Calculated properties

At the PBEsol on HSE06 geometries level, a defect pair of a H interstitial defect and substitutional Ti on the Si site (H_i–Ti_Si) in beta-Si3N4 (charge 0, spin 1/2, about Cs symmetry, nucleus: Ti with 5 N at 1.91 to 2.54 Å and 1 H at 2.32 Å, part of the defect and with the most spin) (remark: not checked against measurements) shows an e²qQ/h of ⁴⁷Ti of 54.6 MHz. According to DD-PBE0 on HSE06 geometries, a defect pair of a H interstitial defect and substitutional Ti on the Hf site (H_i–Ti_Hf) in monoclinic HfO2 (charge 0, spin 1/2, about C1 symmetry, nucleus: Ti with 7 O at 2.08 to 2.20 Å and 1 H at 2.20 Å, part of the defect and with the most spin) (remark: not checked against measurements) has an e²qQ/h of ⁴⁷Ti of 51.6 MHz. According to PBEsol on HSE06 geometries, substitutional Cu on the Ti site (CuTi) in rutile TiO2 (charge -1, spin 1, about D2h symmetry, nucleus: Ti with 6 O at 1.92 to 2.04 Å, 3.52 Å from the atom with the most spin, mean of 4 alike) (remark: not checked against measurements) has an e²qQ/h of ⁴⁷Ti of -13.2 MHz. At the DD-PBE0 on HSE06 geometries level, Ti on Si's site next to a vacancy of Si in 4H-SiC (space group P63mc) (4H polytype, charge -3, spin 1/2, on the hexagonal site of Si and the quasi-cubic site of Si, about C1 symmetry, nucleus: Ti with 4 C at 1.85 to 2.19 Å, part of the defect, 4.32 Å from the atom with the most spin) (remark: not checked against measurements) shows an e²qQ/h of ⁴⁷Ti of -48.9 MHz. According to r2SCAN on HSE06 geometries, substitutional Cu on the Ti site (CuTi) in antiferrodistortive SrTiO3 (charge -1, spin 1, about C1 symmetry, nucleus: Ti with 6 O at 1.91 to 2.01 Å, 3.9 Å from the atom with the most spin, mean of 3 alike) (remark: not checked against measurements; some of the distortion may be the host's own) has an e²qQ/h of ⁴⁷Ti of -4.71 MHz. According to DD-PBE0 on HSE06 geometries, substitutional Ti on the Si site (TiSi) in sinoite (Si2N2O) (charge -2, spin 1, about C1 symmetry, nucleus: Ti with 1 O at 1.91 Å and 3 N at 2.05 to 2.08 Å, part of the defect and with the most spin) (remark: not checked against measurements; this charge is never the stable one; the ground state is unsure) has an e²qQ/h of ⁴⁷Ti of -10.2 MHz. At the r2SCAN on HSE06 geometries level, Ti on Hf's site in HfZrO4 (space group Pc) (polar orthorhombic phase, Hf and Zr in alternate (001) planes, charge -2, spin 1, about C1 symmetry, nucleus: Ti with 7 O at 2.15 to 2.41 Å, part of the defect and with the most spin) (remark: not checked against measurements) shows an e²qQ/h of ⁴⁷Ti of -23.2 MHz. At the PBEsol on HSE06 geometries level, a Ti interstitial defect (Ti_i) in diamond cubic Si (space group Fd-3m) (charge +1, spin 3/2, about Td symmetry, nucleus: Ti with 10 Si at 2.47 to 2.77 Å, part of the defect and with the most spin) (remark: not checked against measurements) shows an e²qQ/h of ⁴⁷Ti of 0.00 MHz. According to r2SCAN on HSE06 geometries, substitutional Ti on the Zr site (TiZr) in monoclinic ZrO2 (charge -2, spin 1, about C1 symmetry, nucleus: Ti with 7 O at 2.15 to 2.35 Å, part of the defect and with the most spin) (remark: not checked against measurements) has an e²qQ/h of ⁴⁷Ti of -18.8 MHz.